crystal  case  theory  remark  result
interstitial H near the interface of SiO2 on the polar faces of Al0.25Ga0.75N  3.6 Å into the amorphous SiO2 from interface 1, the metal face, (0001), of Al0.25Ga0.75N against SiO2, bonded to 1 O at charge +1, bonded to 1 Si at charge -1  TASK  one site in one model; the defect moves or rebonds away from this site; not converged with the cell's size; its depth differs with its charge; the same calculation in HSE06 missed its lab check  transition level above valence band of Al0.25Ga0.75N (+1/-1) 2.58 eV
V_Al near the interfaces of Si3N4 on polar-terminated Al0.25Ga0.75N  depth 3.9 Å in Al0.25Ga0.75N, interface 2 = N-polar (000-1) Al0.25Ga0.75N meeting Si3N4, 4 N nearest neighbours  HISS  one site in one model; a nearby site is lower; a lower state of another sort isn't counted; the same calculation in HSE06 missed its lab check  transition level above valence band of Al0.25Ga0.75N (-1/-2) 2.63 eV
N-vacancy defect near the interface between Al2O3 and Al0.25Ga0.75N(0001)  d = 4.0 Å into Al0.25Ga0.75N, interface 1: Ga-polar Al0.25Ga0.75N(0001)/Al2O3  HSE  one site in one model; a metastable level; this method missed its lab check  transition level above valence band of Al0.25Ga0.75N (+3/+2) 0.62 eV; transition level above valence band of Al0.25Ga0.75N (+2/+1) 0.60 eV